With HSE06-D3(BJ)//r2SCAN+rVV10, we obtain for the etch step (*O)2SiF2 + ClF3(g) → (*O)SiF3 + *OClF2 (ClF3 breaking the Si-O back bond) on α-quartz SiO2(0001) with 9.7 F per nm² (cell area 1.44 nm²) (remark: not checked against measurements) an adsorption energy before reaction (negative if bound) of -0.21 eV.
Calculations on the etch step (*Ge)(*Si)SiCl2 + HCl(g) → (*Ge)SiCl3 + *SiH (HCl breaking the Si-Si back bond; once the site has reacted with 1 Cl2; Ge in place of one of the site's Si neighbours) on (2×1) Si(100) with one chlorine atom chemisorbed on each atom of the surface dimers (in-plane cell area of 1.18 nm²) with r2SCAN+rVV10 (remark: not checked against measurements; includes the strain of a crowded layer) yield an adsorption energy before reaction (negative if bound) of -0.17 eV and a reaction energy (from the separated reactants to the product) of -0.23 eV.
Calculations on the reaction Ge2H6(g) → Ge2H5* + H* (dissociative adsorption) at the two atoms of one dimer (bare Ge and bare Ge) on bare Si(001)-2×1 surface (surface supercell of 2.36 nm²) with rev-vdW-DF2//r2SCAN+rVV10 (remark: not checked against measurements) yield an adsorption energy before reaction (negative if bound) of -0.67 eV and a reaction energy (from the separated reactants to the product) of -1.83 eV.
With RPBE//r2SCAN+rVV10, we obtain for the etch step H(g) → H (on its neighbour Ge), with none of the surface's bonds parted (the first reaction of H• near the Ge-Ge back bond of (*Ge)3GeCl) on Ge(111) capped by a monolayer of Cl, one on each topmost Ge (cell area 1.25 nm²) (remark: not checked against measurements) an adsorption energy before reaction (negative if bound) of 0.07 eV and a reaction energy (from the separated reactants to the product) of -0.16 eV.
Calculations on the etch step HBr(g) → Br (on 1 Hf) + H (on 1 O) (HBr splitting its H-Br bond, starting over Hf and O) on adsorbate-free amorphous HfO2 (cell area 1.19 nm²) with rev-vdW-DF2//r2SCAN+rVV10 (remark: not checked against measurements; one patch of a glass that a learned potential made) yield an adsorption energy before reaction (negative if bound) of -0.35 eV and a reaction energy (from the separated reactants to the product) of -1.96 eV.
With RPBE//r2SCAN+rVV10, we obtain for the reaction O-H* + HfCl4 → O-HfCl3* + HCl (first ligand exchange) on hydroxylated α-Al2O3(0001), with 5.1 terminal OH and 5.1 bridging OH per nm² (1.37 nm² cell) (remark: not checked against measurements; includes a rearrangement of the surface; other bonds change too) an adsorption energy before reaction (negative if bound) of -0.25 eV.